| crystal | system | theory | remark | result |
|---|---|---|---|---|
| Co_5 cluster on monolayer WSe2 | most stable cluster geometry obtained, surface reaction not included | rev-vdW-DF2 | the same calculation in r2SCAN+rVV10 missed its lab check; rests on an intact structure that is metastable against reacting with the surface | binding energy per atom against isolated adatoms (positive if bound) 0.84 eV; energy to detach one atom as an isolated adatom 1.18 eV; energy per atom relative to the bulk metal 2.25 eV; binding energy per atom against free atoms (positive if bound) 2.92 eV; energy to split into adsorbed clusters of 3 and 2 atoms 1.60 eV |
| Rh_5 on Ru(0001)-(2×2)-O (0.25 ML, hcp sites) | most stable cluster geometry obtained, surface reaction not included | r²SCAN+rVV10 | this method missed its lab check; rests on an intact structure that is metastable against reacting with the surface; the program warned about an electronic state; the slab's magnetism may be an artefact | binding energy per atom against isolated adatoms (positive if bound) 0.64 eV |
| a 3-atom Ti cluster on Si(111), with one H on each top Si atom | lowest form found, including any reaction with the surface | r²SCAN+rVV10 | this method missed its lab check; it reacts with the surface, and a lower structure may well be missing | binding energy per atom against isolated adatoms (positive if bound) 1.55 eV; energy per atom relative to the bulk metal 0.89 eV; binding energy per atom against free atoms (positive if bound) 3.98 eV |
| homoepitaxial Ti cluster of 2 atoms on Ti(0001) | most stable cluster geometry obtained, surface reaction not included | r²SCAN+rVV10 | this method missed its lab check; the slab's magnetism may be an artefact | binding energy per atom against isolated adatoms (positive if bound) 0.01 eV; energy to detach one atom as an isolated adatom 0.01 eV; energy per atom relative to the bulk metal 0.67 eV; binding energy per atom against free atoms (positive if bound) 4.20 eV |
| cluster of 2 iridium atoms on the (101) face of α-cristobalite SiO2 bearing 4.9 silicon-hydrogen bonds per square nanometer | minimum-energy geometry found, adsorbate–surface reaction allowed | PBEsol | the same calculation in r2SCAN+rVV10 missed its lab check; may include a change of the surface itself; it reacts with the surface, and a lower structure may well be missing | binding energy per atom against isolated adatoms (positive if bound) 1.34 eV |
| Mo3 adsorbed on the fluorinated α-Al2O3(0001) surface with 15.3 bridging F atoms per nm² | most stable cluster geometry obtained, surface reaction not included | rev-vdW-DF2 | the same calculation in r2SCAN+rVV10 missed its lab check; the flat form isn't level | binding energy per atom against isolated adatoms (positive if bound) 2.33 eV; energy to detach one atom as an isolated adatom 2.57 eV; energy per atom relative to the bulk metal 4.29 eV; binding energy per atom against free atoms (positive if bound) 2.47 eV |
| a 3-atom In cluster on monolayer h-BN | lowest form found, unreacted with the surface | r²SCAN+rVV10 | this method missed its lab check | binding energy per atom against isolated adatoms (positive if bound) 0.89 eV; energy to detach one atom as an isolated adatom 1.33 eV; binding energy per atom against free atoms (positive if bound) 1.21 eV |
| a 2-atom Ni cluster on Cu(100) | lowest form found, unreacted with the surface | RPBE | the same calculation in r2SCAN+rVV10 missed its lab check | binding energy per atom against isolated adatoms (positive if bound) 0.22 eV; energy to detach one atom as an isolated adatom 0.45 eV; energy per atom relative to the bulk metal 0.95 eV; binding energy per atom against free atoms (positive if bound) 3.18 eV |
| a 4-atom Co cluster on monolayer 1T-HfS2 | lowest form found, unreacted with the surface | HSE06+D3(BJ)//r²SCAN+rVV10 | the same calculation in r2SCAN+rVV10 missed its lab check; the program warned about an electronic state | binding energy per atom against isolated adatoms (positive if bound) -0.16 eV; binding energy per atom against free atoms (positive if bound) 2.42 eV |
| Bi_4 cluster on monolayer MoS2 | most stable cluster geometry obtained, surface reaction not included | PBEsol | the same calculation in r2SCAN+rVV10 missed its lab check | binding energy per atom against isolated adatoms (positive if bound) 2.16 eV; energy to detach one atom as an isolated adatom 3.56 eV; binding energy per atom against free atoms (positive if bound) 2.49 eV; energy to split into adsorbed clusters of 2 and 2 atoms 3.36 eV |
| 2-atom Ta cluster on the bare, p(2×2)-reconstructed Ge(100) surface with buckled dimers | minimum-energy geometry found, adsorbate–surface reaction allowed | PBEsol | the same calculation in r2SCAN+rVV10 missed its lab check; may include a change of the surface itself; it reacts with the surface, and a lower structure may well be missing | binding energy per atom against isolated adatoms (positive if bound) 0.33 eV; energy per atom relative to the bulk metal 1.29 eV; binding energy per atom against free atoms (positive if bound) 7.64 eV |
| Ag3 cluster on Ir(111) | most stable cluster geometry obtained, surface reaction not included | r²SCAN+rVV10 | this method missed its lab check | binding energy per atom against isolated adatoms (positive if bound) 0.11 eV; energy to detach one atom as an isolated adatom 0.25 eV; energy per atom relative to the bulk metal 0.10 eV; binding energy per atom against free atoms (positive if bound) 3.07 eV |
| 6-atom palladium nucleus on the clean GaN(10-10) surface | most stable cluster geometry obtained, surface reaction not included | PBEsol | the same calculation in r2SCAN+rVV10 missed its lab check; a larger cell may hold a lower, longer shape | binding energy per atom against isolated adatoms (positive if bound) 0.66 eV; energy to detach one atom as an isolated adatom 0.89 eV; energy per atom relative to the bulk metal 0.91 eV; binding energy per atom against free atoms (positive if bound) 3.53 eV; energy to split into adsorbed clusters of 4 and 2 atoms 1.76 eV; energy to split into adsorbed clusters of 3 and 3 atoms 1.84 eV |
| 3-atom W cluster on the TiN(111) surface terminated with a monolayer of O substituting for the next N layer | most stable cluster geometry obtained, surface reaction not included | RPBE | the same calculation in r2SCAN+rVV10 missed its lab check; rests on an intact structure that is metastable against reacting with the surface; an idealized termination | binding energy per atom against isolated adatoms (positive if bound) 0.68 eV; energy to detach one atom as an isolated adatom 1.89 eV; energy per atom relative to the bulk metal 3.45 eV; binding energy per atom against free atoms (positive if bound) 4.21 eV |
| In_2 on graphene | most stable cluster geometry obtained, surface reaction not included | r²SCAN+rVV10 | this method missed its lab check | binding energy per atom against isolated adatoms (positive if bound) 0.21 eV; energy to detach one atom as an isolated adatom 0.42 eV; binding energy per atom against free atoms (positive if bound) 1.07 eV |
| 6-atom titanium nucleus on the clean distorted cubic TaN(100) surface | most stable cluster geometry obtained, surface reaction not included | r²SCAN+rVV10 | this method missed its lab check; a larger cell may hold a lower, longer shape; rests on an intact structure that is metastable against reacting with the surface; the slab's magnetism may be an artefact; a soft, vacancy-free slab, unlike the real crystal | binding energy per atom against isolated adatoms (positive if bound) 1.14 eV; energy to detach one atom as an isolated adatom 1.88 eV; energy per atom relative to the bulk metal 0.28 eV; binding energy per atom against free atoms (positive if bound) 4.59 eV; energy to split into adsorbed clusters of 4 and 2 atoms 1.88 eV; energy to split into adsorbed clusters of 3 and 3 atoms 2.88 eV |